Simulation summary

Formula  Case  Functional  Remark  Result
gas-phase reaction SnH2Me2 → SnH2Me + Me  -  PBE0-D3(BJ)  -  BDE at 298 K 282.3 kJ/mol; ΔS_rxn at 298 K and 1 bar 160 J/(mol K)
tetragonal (P42/nmc) ZrO2 with Ce on 12.5% of the cation sites, the dopants occupying adjacent cation planes in turn, normal to the c axis of the polar phase  Zr28Ce4O64 supercell, cell shape and volume relaxed to zero stress  hybrid DFT (HSE06)  not checked against measurements  computed energy band gap (counting any defect levels) 4.16 eV